hexagonal Nb2TiGeC2 [P63/mmc] by DFT-PBEsol -> mean linear thermal expansion at 300 K in the full quasi-harmonic approximation by PBEsol 7.0 10⁻⁶/K, share of the other modes' expansion at 300 K that stiffening modes cancel, by PBEsol 0.0 %
Sr3SnTe4 [Fmm2] by r2SCAN+rVV10 -> volume 36.3 Å³ per atom